GGA-PBEsol run on copper antimony disulphide [C2/c], (001) facet, thickness t = 10.6 Å finished: surface energy = 0.16 J m-2
r2SCAN+rVV10 run on BaSrAl2 intermetallic [Cmcm], (110) facet, thickness t = 13.1 Å (remark: doubtful: it includes the strain energy of another functional's geometry) finished: surface energy = 0.74 J m-2
LDA run on HfTaSi (hafnium tantalum silicide) [P4/nmm], (100) facet, thickness t = 5.7 Å (remark: doubtful: it includes the strain energy of another functional's geometry) finished: surface energy = 2.95 J m-2
r²SCAN run on Ca5MgS6 (calcium magnesium sulfide) [C2/m], (010) facet, thickness t = 17.7 Å finished: surface energy = 1.01 J m-2
GGA-PBEsol run on NiAgCu2 intermetallic [R-3m], (11-20) facet, thickness t = 7.9 Å finished: surface energy = 1.59 J m-2
r²SCAN run on Cu2ZrS3 (copper zirconium sulfide) [C2/m], (001) facet, thickness t = 6.4 Å finished: surface energy = 0.44 J m-2
BEEF-vdW run on AcZn2VN4 (actinium zinc vanadium nitride) [I-42m], (100) facet, thickness t = 8.0 Å (remark: doubtful: it includes the strain energy of another functional's geometry) finished: surface energy = 1.26 J m-2
GGA-PBEsol run on Rb2SbF5 [Cmcm], (001) surface, 10.2 Å film finished: surface energy = 0.24 J m-2
MACE-MPA-0 (machine-learned potential) run on La3Bi2Te (lanthanum bismuth telluride) [P-3m1], (11-20) facet, thickness t = 9.2 Å finished: surface energy = 0.73 J m-2
PET-OMat-S (machine-learned potential) run on MgZn2Se2Te [Imm2], (100) facet, thickness t = 8.3 Å finished: surface energy = 0.25 J m-2
HSE run on Ni2B [Pnma], (001) surface, 9.3 Å film (remark: doubtful: it includes the strain energy of another functional's geometry) finished: surface energy = 2.13 J m-2
r²SCAN run on ScCo2ZnGe2 (scandium cobalt zinc germanide) [P-3m1], (11-20) facet, thickness t = 7.9 Å finished: surface energy = 1.68 J m-2
SevenNet-0 (machine-learned potential) run on CsCuF3 (cesium copper fluoride) [P4/mbm], (100) facet, thickness t = 9.7 Å finished: surface energy = 0.16 J m-2
GGA-PBEsol run on Ca2MgPd2 intermetallic [Immm], (100) facet, thickness t = 8.6 Å finished: surface energy = 0.98 J m-2
r²SCAN run on Hf4GePN2 [P-6m2], (11-20) facet, thickness t = 8.2 Å finished: surface energy = 1.87 J m-2
GGA-PBEsol run on CoNi4Cu intermetallic [P4/mmm], (101) facet, thickness t = 7.2 Å finished: surface energy = 2.58 J m-2